{"compound": "ordered Mg0.5Cd0.5F2", "space_group": "Cmmm, #65", "system": "-0.5% (001) biaxial strain", "method": "GGA-PBEsol", "longest distance from Cd to its first shell of neighbours [Å]": 2.223, "strain normal to the (001) plane [%]": 0.464}
{"compound": "MgCd2CoO4", "space_group": "Cm", "system": "-1.5% uniaxial strain along [001]", "method": "GGA-PBEsol", "longest distance from Cd to its first shell of neighbours [Å]": 2.242, "mean transverse strain [%]": 0.652}
{"compound": "B2CdCo", "space_group": "Amm2, #38", "method": "GGA-PBEsol", "longest distance from Cd to its first shell of neighbours [Å]": 2.998}
{"compound": "Cd3O8Sn5", "space_group": "Cm, #8", "system": "+1.2% (001) biaxial strain", "method": "rVV10", "longest distance from Cd to its first shell of neighbours [Å]": 2.736, "strain normal to the (001) plane [%]": -2.124}
{"compound": "ordered Cd0.75Zn0.25Te0.5Se0.5", "space_group": "Cmm2, #35", "system": "uniaxially strained by +0.75% along [010]", "method": "LDA", "longest distance from Cd to its first shell of neighbours [Å]": 2.757, "mean transverse strain [%]": -0.267}
{"compound": "Cd6STe6Zn", "space_group": "Cm, #8", "system": "+1% (100) biaxial strain", "method": "GGA-PBEsol", "longest distance from Cd to its first shell of neighbours [Å]": 2.829, "strain normal to the (100) plane [%]": -0.841}
{"compound": "ordered Hg0.5Cd0.5Se0.5Te0.5", "space_group": "Pmm2, #25", "system": "-1.5% (010) biaxial strain", "method": "r²SCAN", "longest distance from Cd to its first shell of neighbours [Å]": 2.804, "strain normal to the (010) plane [%]": 1.462}
{"compound": "ordered Cd0.5Zn0.5S0.5Se0.5", "space_group": "Pmc2_1, #26", "system": "uniaxially strained by -1.2% along [010]", "method": "GGA-PBEsol", "longest distance from Cd to its first shell of neighbours [Å]": 2.607, "mean transverse strain [%]": 0.409}
{"compound": "CdMg5Te6", "space_group": "C2, #5", "system": "uniaxially strained by +1% along [010]", "method": "LDA", "longest distance from Cd to its first shell of neighbours [Å]": 2.796, "mean transverse strain [%]": -0.256}
{"compound": "CdSnSi2O6", "space_group": "C2/c", "system": "+2.4% biaxial strain in the (001) plane", "method": "r²SCAN", "longest distance from Cd to its first shell of neighbours [Å]": 2.515, "strain normal to the (001) plane [%]": -1.284}
{"compound": "CdMnSeTe", "space_group": "Cm, #8", "system": "uniaxially strained by -0.75% along [100]", "method": "GGA-PBEsol", "longest distance from Cd to its first shell of neighbours [Å]": 2.805, "mean transverse strain [%]": 0.255}
{"compound": "thortveitite-type As2Cd2O7", "system": "uniaxially strained by -1.2% along [001]", "method": "GGA-PBEsol", "longest distance from Cd to its first shell of neighbours [Å]": 2.342, "mean transverse strain [%]": 0.491}
{"compound": "ordered Cd0.5Zn0.5Te", "space_group": "Cm, #8", "system": "-1.5% (001) biaxial strain", "method": "r²SCAN", "longest distance from Cd to its first shell of neighbours [Å]": 2.836, "strain normal to the (001) plane [%]": 1.484}
{"compound": "ordered Cd0.5Mg0.5S0.75Te0.25", "space_group": "Pmmm, #47", "method": "r²SCAN", "longest distance from Cd to its first shell of neighbours [Å]": 2.897}
{"compound": "FeCd13", "space_group": "C2/m", "system": "-3% uniaxial strain along [010]", "method": "GGA-PBEsol", "longest distance from Cd to its first shell of neighbours [Å]": 3.630, "mean transverse strain [%]": 1.314}
{"compound": "ordered CdS0.5Se0.375Te0.125", "space_group": "Pm, #6", "system": "uniaxially strained by +1% along [001]", "method": "GGA-PBE", "longest distance from Cd to its first shell of neighbours [Å]": 2.840, "mean transverse strain [%]": -0.305}
{"compound": "ordered Mg0.2Cd0.8Te", "space_group": "Imm2, #44", "method": "GGA-PBE", "longest distance from Cd to its first shell of neighbours [Å]": 2.870}
{"compound": "ordered Cd0.5Zn0.5O", "space_group": "Pmc2_1, #26", "method": "GGA-PBE", "longest distance from Cd to its first shell of neighbours [Å]": 2.254}
{"compound": "CdSnO2", "space_group": "P21/m", "system": "at 6 GPa", "method": "PBE+D3(BJ)", "longest distance from Cd to its first shell of neighbours [Å]": 2.370, "change in volume [%]": -8.343}
{"compound": "CdCuTe3Zn", "space_group": "Imm2, #44", "system": "uniaxially strained by +0.5% along [010]", "method": "GGA-PBEsol", "longest distance from Cd to its first shell of neighbours [Å]": 2.792, "mean transverse strain [%]": -0.191}
{"compound": "MgCdZn2O4", "space_group": "Amm2", "system": "+0.8% uniaxial strain along [010]", "method": "GGA-PBEsol", "longest distance from Cd to its first shell of neighbours [Å]": 2.224, "mean transverse strain [%]": -0.235}
{"compound": "CdLi2O4Si", "space_group": "C222_1, #20", "method": "GGA-PBE", "longest distance from Cd to its first shell of neighbours [Å]": 2.234}
{"compound": "ordered Cd0.1Zn0.9", "space_group": "Amm2, #38", "system": "pressure: 5 GPa", "method": "r²SCAN", "longest distance from Cd to its first shell of neighbours [Å]": 2.822, "change in volume [%]": -4.849}
{"compound": "Ag2Cd", "space_group": "Immm, #71", "system": "+1.2% (001) biaxial strain", "method": "GGA-PBE", "longest distance from Cd to its first shell of neighbours [Å]": 3.084, "strain normal to the (001) plane [%]": -1.155}